{"compound": "Ti₆CN₂", "space_group": "P4₂/mnm", "method": "DFT-r2SCAN", "ρ [g/cm^3]": 4.82, "energy above the convex hull of competing phases [meV per atom]": -3, "cohesive energy of the solid [eV per atom]": 6.26, "D(EF) [per eV per atom]": 0.47}